Compound & Symmetry & Case & Theory & Result \\
\hline
Sn$_{2}$CaSrO$_{6}$ & Fm$\bar{3}$m, #225 & under 2.5 GPa & r2SCAN meta-GGA & theoretical energy band gap 2.55 eV \\
GaAlCs$_{2}$S$_{4}$ & C2, #5 & ε$_{biax}$ = -1.2% in the (001) plane & rev-vdW-DF2 & directionally averaged hole effective mass (harmonic mean) 1.988 mₑ; energy difference ΔE with respect to the unstrained lattice 0.979 meV/atom; average in-plane stress (σ$_{xx}$ + σ$_{yy}$)/2 (tensile > 0) -0.433 GPa \\